Computed values

At the r2SCAN meta-GGA level, Ru in dilute solid solution in L21 Cu2MnAl (remark: it replaces Cu; with a chemical potential of -0.13 eV for the replaced atom) shows a ΔH_sol (elemental solute reference) of -0.51 eV.
According to r2SCAN meta-GGA, In in dilute solid solution in DyTiGe (P4/nmm) (remark: it replaces Ge; with a chemical potential of -2.39 eV for the replaced atom) has a ΔH_sol (elemental solute reference) of -0.71 eV.